Simulation summary

formula  space group  system  method  result
ReLaCs<sub>2</sub>N<sub>4</sub>  I-4  -  AM05  mean electron effective mass 0.58 electron masses
Pt<sub>3</sub>Rb<sub>2</sub>Se<sub>4</sub>  Fmmm  -  PET-OMat-S (machine-learned potential)  formation energy -0.68 eV per atom
CdPb<sub>2</sub>Se<sub>3</sub>  Immm  -  LC-ωPBE+SOC  calculated band gap 4.25 eV
TiZrSe<sub>2</sub>S<sub>2</sub>  P2<sub>1</sub>/m  (2+2) SL  DFT-LDA  density of states within about 0.4 eV of the Fermi level 0.235 states/eV per atom